r2SCAN predicts that a Zn atom (neighbours O at 1.88, 1.89, 1.96 and 2.26 Å; nearest metal Ga at 2.83 Å; 3.77 Å from the defect) at interstitial H (charge +1; as a hydroxyl; nearest metals Ga at 2.2 Å, Zn at 2.3 Å, Zn at 2.4 Å, In at 3.1 Å and Ga at 3.1 Å) in reduced-density amorphous InGaZnO4 (ρ = 4.75 g cm⁻³) (remark: such values missed their lab check; a learned potential made the glass; includes a lasting rearrangement of the glass) has a zinc-67 quadrupolar coupling C_Q of 36.5 MHz and a quadrupolar asymmetry parameter ηQ of 0.28.